half-monolayer (2×1) phase of O in triply coordinated sites on Mo(110), surface Mo atom (bonded to O and 10 Mo, and to P of the adsorbate; 1.1 Å below the adsorbate-free surface's top heavy atom) beside intact adsorbed PH3, adsorption density 0.89 nm⁻² by r2SCAN on r2SCAN+rVV10 geometries => Bader charge of Mo (ground state) 0.41 e, Bader charge of Mo (with the core hole, counting its charge) -0.05 e